DFT results

* orthorhombic BCeS3 (Pna21): DFT (r2SCAN) theoretical minimum direct band gap 0.93 eV
* monoclinic NOSe2Tb3 (C2/m): DFT (r2SCAN) (remark: 4f levels left out) theoretical minimum direct band gap 2.47 eV
* BaTm2O4 (Pnma): DFT (r2SCAN) (remark: 4f levels left out) theoretical minimum direct band gap 3.85 eV
* MnZrF6 (R-3): r2SCAN+U theoretical minimum direct band gap 4.74 eV
* AlSiP (P3m1): DFT (r2SCAN) theoretical minimum direct band gap 2.27 eV
* tetragonal Ag2CaO4 (I41/a): DFT (r2SCAN) theoretical minimum direct band gap 1.43 eV
* orthorhombic ClFSn (Pnma): r2SCAN+rVV10 theoretical minimum direct band gap 3.63 eV, theoretical Eg (with SOC) 3.57 eV
* triclinic CuMn2O8P2 (P-1): r2SCAN+U theoretical minimum direct band gap 1.10 eV